crystal; space group; method; enthalpy of formation [eV atom⁻¹]
disulfur dibromide; I4̄, no. 82; r2SCAN+D4; 0.0